Computed values

[hybrid DFT (HSE06)] Ca3GeS4 [Pmm2, #25], P_S defect (next to 2 Ca and 4 Ge), 1-in-16 replacement (remark: doubtful: it includes the strain energy of another functional's geometry): energy of substitution = 1.9 eV
[SevenNet-0 (machine-learned potential)] tetragonal Nb4N3, Al_Nb defect (5-fold site), 1-in-20 replacement: energy of substitution = 0.5 eV
[DFT-PBEsol] Cu6MnO8 [I4/mmm], Li substituting for Cu, 1 in 12 (remark: doubtful): energy of substitution = -2.2 eV
[DFT (r2SCAN)] ZnSiPAs [I212121, #24], Bi_P defect, 1-in-8 replacement: energy of substitution = 1.8 eV
[DFT-PBEsol] Pd5Al3 [Pbam], Au substituting for Pd (next to 5 Al and 7 Pd), 1 in 20: energy of substitution = 0.7 eV
[hybrid DFT (HSE06)] ZrTiPt2Si2 [Pmc21, #26], Zn_Pt defect (next to 2 Pt, 4 Si, 4 Ti and 2 Zr), 1-in-8 replacement: energy of substitution = 2.5 eV
[DFT (r2SCAN)] InSn3 [I4/mmm], Ag substituting for In, 1 in 9: energy of substitution = 0.2 eV
[DFT (LDA)] AgCuSb [P4/nmm], As substituting for Sb, 1 in 8 (remark: doubtful: it includes the strain energy of another functional's geometry): energy of substitution = 0.1 eV
[DFT-PBEsol] LaPd6Bi [P4/mmm, #123], Li_Pd defect (next to 4 La and 8 Pd), 1-in-24 replacement: energy of substitution = 0.6 eV
[SOGGA11] NbRuNiAl [I-4m2, #119], Co_Ru defect, 1-in-8 replacement (remark: doubtful: it includes the strain energy of another functional's geometry): energy of substitution = 0.5 eV
[DFT (r2SCAN)] tetragonal Pt3Al [P4/mbm, #127], Ru_Pt defect (site 1 of 3), 1-in-24 replacement: energy of substitution = 1.2 eV
[hybrid DFT (HSE06)] Sn3Si5C3Ge5 [Pm, #6], P_Ge defect (site 1 of 5), 1-in-10 replacement: energy of substitution = -0.2 eV
[DFT (r2SCAN)] zincblende indium monoantimonide, Au_In defect, 1-in-16 replacement: energy of substitution = 1.4 eV
[DFT (r2SCAN)] MgPb3S4 [C2/m, #12], Ga_Mg defect, 1-in-6 replacement: energy of substitution = 2.8 eV
[hybrid DFT (HSE06)] β-trisilicon tetranitride [P63/m, #176], Pd_Si defect, 1-in-18 replacement: energy of substitution = 9.2 eV
[r2SCAN+SOC] Sc4Pt2Zn [R-3m, #166], Ti_Sc defect (11-fold site), 1-in-16 replacement: energy of substitution = 1.0 eV
[DFT-PBEsol] NiZnAs [F-43m, #216], Pd_Ni defect, 1-in-8 replacement: energy of substitution = -0.1 eV
[AM05] Sc2GaAl2N5 [R-3m, #166], Ge_Ga defect, 1-in-4 replacement (remark: doubtful: it includes the strain energy of another functional's geometry): energy of substitution = 1.5 eV
[DFT (r2SCAN)] TiMo5Al2 [P-4m2, #115], Ge_Al defect, 1-in-8 replacement: energy of substitution = -0.2 eV
[hybrid DFT (HSE06)] ZrPd3Ge2 [Pmc21, #26], Hf_Zr defect, 1-in-4 replacement: energy of substitution = 0.2 eV
[DFT (r2SCAN)] Cd2Zn5S7 [R3m, #160], I_S defect (site 5 of 7), 1-in-21 replacement: energy of substitution = 2.6 eV
[OFR2] V5Sb4 [I4/m], Nb substituting for V (12-fold site), 1 in 15 (remark: doubtful: it includes the strain energy of another functional's geometry): energy of substitution = -0.2 eV
[DFT (r2SCAN)] MgYCu [C2/m, #12], Cd_Mg defect, 1-in-12 replacement: energy of substitution = -0.4 eV
[DFT (LDA)] Ag2SnSSe2 [Cm, #8], Hg_Ag defect, 1-in-12 replacement (remark: doubtful: it includes the strain energy of another functional's geometry): energy of substitution = 0.1 eV